Task: estimate the PBEsol result for monoclinic Mg2CdZnTe2O2 (space group Pm).
Answer: enthalpy of formation -1.17 eV/atom

Task: estimate the PBE result for orthorhombic CaCdF4 (space group Pmmn).
Answer: enthalpy of formation -3.10 eV/atom

Task: estimate the PBEsol result for trigonal In2ScAlAs4 (space group P3m1).
Answer: enthalpy of formation -0.37 eV/atom

In experiments on BeF2 (P3121), the formation enthalpy is -1026.8 kJ/mol (quartz type, 298 K).
Q: What does PBE+D3 give for α-quartz BeF2 (space group P3121) (remark: doubtful: it includes the strain energy of another functional's geometry)?
A: The enthalpy of formation is -3.24 eV/atom.

In the lab, PtTe2 (P-3m1) shows a formation enthalpy of -14 kcal/mol, or -0.202 eV/atom (298 K).
Q: What does PET-OMat-S (machine-learned potential) give for trigonal PtTe2 (space group P-3m1)?
A: The enthalpy of formation is -0.43 eV/atom.

Q: What does PBEsol give for orthorhombic LaY2NbO7 (space group Cmcm) (remark: doubtful: it includes the strain energy of another functional's geometry)?
A: The enthalpy of formation is -3.44 eV/atom.

Q: What does PBE give for InGa2Sn3 (space group I-4m2)?
A: The enthalpy of formation is 0.08 eV/atom.

Q: What does MACE-MPA-0 (machine-learned potential) give for orthorhombic RuNbO4 (space group Cmmm)?
A: The enthalpy of formation is -1.91 eV/atom.

Q: What does PET-OMat-S (machine-learned potential) give for orthorhombic ordered Hf0.5Ti0.5Ge (space group Amm2)?
A: The enthalpy of formation is -0.47 eV/atom.

Task: estimate the PBE result for orthorhombic Tl2Ga2SeTeS2 (space group Pma2) (remark: doubtful: it includes the strain energy of another functional's geometry).
Answer: enthalpy of formation -0.50 eV/atom

Task: estimate the PET-OMat-S (machine-learned potential) result for Mg3Cd2Zn3S8 (space group Cmm2).
Answer: enthalpy of formation -0.99 eV/atom

Q: What does PET-OMAD-S+D3(BJ) (machine-learned potential) give for WMo2S2Se4 (space group Cm)?
A: The enthalpy of formation is -0.79 eV/atom.